Calculated properties

Compound & Case & Method & Remark & Stable charge across the gap of monolayer WS2 [e] \\
\hline
O vacancy in the near-interface region of amorphous HfO₂ on a single WS₂ layer & 4.2 Å into the amorphous HfO2 from interface 1, at a site bonded to 3 Hf & r2SCAN+rVV10 & one site in one model; shallow levels aren't counted; a lower structure may be missing & 2 \\